NiMnSe$_{2}$ (nickel manganese selenide) (space group P$\bar{3}$m1, no. 164)
functional: DFT-r2SCAN
other spins edge below the valence band top: 0.24 eV
other spins edge above the conduction band bottom: 0.62 eV

Li2LaCeS4 (space group P2/m)
functional: DFT-r2SCAN
other spins edge below the valence band top: 1.87 eV
other spins edge above the conduction band bottom: 0.11 eV